First-principles data

slab model of the monoclinic HfO2 (010) surface (P21/c, free-standing, 6 cation layers), H2O uptake: 2 per 26 Å² per face by r2SCAN+rVV10 (remark: not checked against measurements; sensitive to the arrangement of H; the k-mesh can miss a band edge) -> mean electron affinity χ of the two faces, referenced to the bulk conduction band minimum 1.40 eV
slab model of the monoclinic ZrO2 (011) surface (P21/c, free-standing, 3 cation layers), zero adsorbate coverage by r2SCAN+rVV10 (remark: not checked against measurements; the k-mesh can miss a band edge) -> electron affinity E_ea of the termination with the higher vacuum energy, using the bulk conduction band edge 2.93 eV, electron affinity measured from the bulk E_C to the lower of the two surface vacuum levels 2.29 eV